When orthorhombic NiPtIrHf (space group Pmmm) is calculated with DFT-HSE06 (remark: doubtful: the cells may be in different spin or electronic states, so their differences needn't come from the stated change), the bulk modulus is 222 GPa. When rhombohedral Al2InCNO (space group R-3m) is calculated with DFT-PBEsol, the bulk modulus is 172 GPa. We ran PET-OMAD-S+D3(BJ) (machine-learned potential) on tetragonal ZnCaSi2N4 (space group I-4) and found that its bulk modulus is 162 GPa. We ran DFT-HSE06 on Ni3Pd (space group I4/mmm) and found that its bulk modulus is 146 GPa. When SiC (space group I212121) is calculated with DFT-PBEsol, the bulk modulus is 192 GPa. Experiment gives SiC (phase not stated) a bulk modulus of 221 GPa. When CoRhAs2 (space group Pmn21) is calculated with DFT-HSE06, the bulk modulus is 175 GPa. We ran HISS+SOC on hR24-tungsten triboride and found that its bulk modulus is 322 GPa. We ran DFT-PBEsol on CoAl4 (space group I4/mmm) and found that its bulk modulus is 108 GPa. We ran PET-OMat-S (machine-learned potential) on hexagonal GaCuHf (space group P-6m2) and found that its bulk modulus is 124 GPa. We ran PET-OMat-S (machine-learned potential) on VAs4 (space group C2/c) and found that its bulk modulus is 73 GPa. When orthorhombic Sn7C3 (space group Imm2) is calculated with PET-OMat-S (machine-learned potential) (remark: doubtful: the cell is unstable against strain in DFT), the bulk modulus is 50 GPa. We ran DFT-r2SCAN on NbRuCuAl (space group F-43m) and found that its bulk modulus is 202 GPa. We ran rVV10 on trigonal Sn2SiS3Se3 (space group P3m1) and found that its bulk modulus is 36 GPa. We ran SevenNet-l3i5+D3(BJ) (machine-learned potential) on cubic RuLuNaH6 (space group F-43m) and found that its bulk modulus is 84 GPa. We ran DFT-PBEsol on tetragonal ZnAu3 (space group P4/mmm) and found that its bulk modulus is 160 GPa. When Sn3Si2Ge (space group Imm2) is calculated with DFT (LDA), the bulk modulus is 63 GPa. When Y2ZnSi2 (space group Immm) is calculated with DFT-PBEsol, the bulk modulus is 90 GPa. When rhombohedral GeBiTe3 (space group R-3) is calculated with PBEsol+D3(BJ), the bulk modulus is 39 GPa. When monoclinic AlLu2ScO6 (space group C2/m) is calculated with DFT-PBEsol, the bulk modulus is 183 GPa. When α-cadmium sulfate (space group Pmn2_1) (at 8 GPa) is calculated with DFT-r2SCAN, the bulk modulus is 121 GPa. We ran PET-OMAD-S (machine-learned potential) on V3WRu2 (space group P4/mmm) and found that its bulk modulus is 247 GPa. When MgSn2Bi2 (space group Cmc21) is calculated with MACE-MPA-0 (machine-learned potential), the bulk modulus is 30 GPa. When tetragonal Al6Cu2Rh3Pt (space group I4mm) is calculated with PET-OMAD-S (machine-learned potential), the bulk modulus is 163 GPa. We ran PET-OMAD-S (machine-learned potential) on tetragonal AlMg2AgSe4 (space group I-42m) and found that its bulk modulus is 52 GPa.